First-principles data

Calculations on RaSc(BO3)F2 in P-62c with r2SCAN meta-GGA yield a K_0 of 64 GPa.
With r2SCAN meta-GGA, we obtain for a Ti4WIr3(110) slab in Im-3m a surface energy σ of 2.4 J/m^2.
With r2SCAN meta-GGA, we obtain for rock-salt YS in Fm-3m a square root of the Fermi-surface average of v_F² of 9.24 10⁵ m/s, a Drude plasma frequency for E ∥ a of 6.93 eV, an ω_p,b of 6.93 eV and a ħω_p,c of 6.93 eV.
With r2SCAN+U, we obtain for TiVO3 in R-3 a V/N of 10 A^3/atom.